r²SCAN run on CdMg4S3Se2 (R3m) finished: lowest Γ-point phonon frequency excluding acoustic modes (imaginary reported as negative) = 35.84 1/cm, average high-frequency dielectric constant = 4.270, long-wavelength index of refraction (isotropic average) = 2.067, linear birefringence (e-ray index minus o-ray index) = -0.002
HSE06@PBE run on ordered Si0.5Ge0.5 (P-6m2) finished: computed bandgap = 0.9 eV; vs lab value: Si0.5Ge0.5 (alloy, amorphous): optical gap 1.43 eV (film, hydrogenated a-Si,Ge:H, about 50 at.% Ge, magnetron sputtered, Tauc plot)
PBE+D3(BJ) run on GaB3N3As (Pmm2) finished: electron band mass = 0.57 mₑ
PBE+D3(BJ) run on TaWS4 (P-6m2), +1% biaxial strain in the (0001) plane finished: a = 3.259 Å, lattice parameter c = 12.01 Å, calculated density = 7.416 g/cm^3, avg. NN distance r_NN = 2.443 Å, minimum distance from S to its nearest neighbors = 2.429 Å, maximum distance from S to its first-shell neighbors = 2.457 Å